First-principles data

Y2MgZn4Al3 in P-4m2 was studied in r2SCAN, where its interband imaginary permittivity ε″ at 0.5 eV equals 44, its interband imaginary permittivity ε″ at 0.75 eV equals 24, its interband imaginary permittivity ε″ at 1 eV equals 20, its interband imaginary permittivity ε″ at 1.25 eV equals 22, its interband imaginary permittivity ε″ at 1.5 eV equals 23 and its interband imaginary permittivity ε″ at 2 eV equals 25. LaCuZnIn in F-43m was studied in r2SCAN, where its interband imaginary permittivity ε″ at 3 eV equals 11 and its interband imaginary permittivity ε″ at 5 eV equals 7.5.